Computed values

PET-MAD-S 1.6 (machine-learned potential) run on Zn₂PBr [P3m1], substitutional As on the P site (As_P), 1 of 9 replaced finished: substitution energy = 0.15 eV
r²SCAN+D3(BJ) run on TaWS₂Se₂ [P-6m2], substitutional Bi on the Se site (Bi_Se), 1 of 8 replaced finished: substitution energy = 2.37 eV
PET-MAD-S 1.6 (machine-learned potential) run on Cu2SnBi [P-6m2], In substituting for Sn, 1 in 8 finished: substitution energy = -0.11 eV
SCAN run on Ta₂NbWC₄ [P3m1], substitutional Bi on the Ta site (Bi_Ta) (site 2 of 2), 1 of 8 replaced (remark: doubtful: it includes the strain energy of another functional's geometry) finished: substitution energy = 8.29 eV
PET-OMat-S (machine-learned potential) run on gallium monoselenide, substitutional As on the Se site (As_Se) in a sheet, 1 of 18 replaced finished: substitution energy = 1.23 eV
SevenNet-0 (machine-learned potential) run on TiNbSi₄ [C2], substitutional Hf on the Ti site (Hf_Ti), 1 of 5 replaced finished: substitution energy = 0.11 eV
optB88-vdW run on PtSe [P4₂/mmc], substitutional Sb on the Se site (Sb_Se), 1 of 16 replaced (remark: doubtful: it includes the strain energy of another functional's geometry) finished: substitution energy = 0.94 eV
MACE-MPA-0 (machine-learned potential) run on molybdenum(IV) telluride, substitutional Sb on the Te site (Sb_Te) in a sheet, 1 of 24 replaced finished: substitution energy = 0.91 eV